First-principles data

r2SCAN meta-GGA run on RbSnSb (R3m) finished: volume per atom = 39.3 A^3/atom